[DFT (r2SCAN)] MoAl2 (Fddd): theoretical energy band gap = 0.00 eV; vs experiment: MoAl2 (phase not stated): band gap 0 eV (metallic, no gap)
[hybrid DFT (HSE06)] K16Na16ZrO3(TeO3)15 (P3): theoretical energy band gap = 4.18 eV
[hybrid DFT (HSE06)] Ga2Al4O9 (C2/m): theoretical energy band gap = 5.51 eV
[r2SCANh] LuCrO4 (I4_1/amd): theoretical energy band gap = 1.26 eV